MgZrTiO5 in Cmc21, at 2 GPa
functional: r2SCAN meta-GGA
static ε_r: 19

strontium stannate in Imma, [010]–[100] shear strain: +1.5%
functional: r2SCAN meta-GGA
static ε_r: 17
lab value: unstrained SrSnO3 (perovskite, Pnma): static permittivity = 18 (ceramic, 293 K, at 1 MHz)

tin sesquioxide in P2₁/c
functional: r2SCAN meta-GGA
static ε_r: 17

CsLaTe2 in R3m
functional: r2SCAN meta-GGA
static ε_r: 12

CaNbSbO₆ in Cm
functional: r2SCAN meta-GGA
static ε_r: 13

FrKF2 in R-3m, -3.6% biaxial strain in the (0001) plane, other dimensions held
functional: DFT (PBEsol)
static ε_r: 8

AlGa₄N₃O₃ in Pmm2
functional: r2SCAN meta-GGA
static ε_r: 9

Ge₂SO₃ in P2₁
functional: DFT (PBEsol)
static ε_r: 7